DFT results

crystal	space group	case	theory	remark	result
tetragonal Ag3PdSc4	P4/mmm	-	HSE12s	-	density of states within about 0.4 eV of the Fermi level 0.610 states/eV per atom
In2F3	C2/m	-	PET-MAD-S 1.6 (machine-learned potential)	-	shear modulus (Hill average) 16.51 GPa; Young's modulus (Hill average) 42.95 GPa; Poisson's ratio (Hill average) 0.301; longitudinal speed of sound in a polycrystal 3.307 km/s; transverse speed of sound in a polycrystal 1.765 km/s; elastic Debye temperature 224.1 K
monoclinic SnTl2HgI4	C2/m	point defect Mg_{Tl}, 16.7% Mg	DFT-LDA	-	computed widest gap near the Fermi level 1.532 eV; computed gap between filled and empty levels 0.000 eV
orthorhombic CdCaSrP2	Cmc2_1	-	PET-OMat-S (machine-learned potential)	-	shear modulus (Hill average) 30.25 GPa; Young's modulus (Hill average) 74.23 GPa; highest zone-centre vibration of the computed cell 269.1 cm⁻¹; Poisson's ratio (Hill average) 0.227; longitudinal speed of sound in a polycrystal 4.652 km/s; transverse speed of sound in a polycrystal 2.764 km/s
monoclinic ordered Hg0.2Zn0.8S0.2Te0.3Se0.5	C2	-	HSE	-	onset of strong absorption (10 per μm) 2.570 eV; reflectance at 589 nm 24.95 %; refractive index at 589 nm 2.965; extinction coefficient at 589 nm 0.289; refractive index at 193 nm 2.345; extinction coefficient at 193 nm 2.165
cubic Al3V2(001) surface	P4_132	11.6 Å film	HSE	-	density of states within about 0.2 eV of the Fermi level 0.409 states/eV per atom
cubic Co6Ta2B	Fm-3m	-	GGA-PBEsol	-	lattice constant a 7.329 Å; density 12.25 g/cm³; mean distance to the nearest neighbour 2.060 Å; shortest distance between two atoms 1.908 Å
trigonal MoTa2Se4Te2	P3m1	neutral point defect V_{Se} (site 1 of 4), 36-atom cell	v2-sregTM	doubtful: the cells may differ in a second way, such as a distortion that only some of them made, so their differences needn't come from the stated change	density of states within about 0.4 eV of the Fermi level 0.434 states/eV per atom